Simulation summary

crystal, method, remark, self-trapping energy of the electron polaron [eV]
antiferrodistortive SrTiO3, r²SCAN+rVV10, no self-trapped carrier was found, 0.00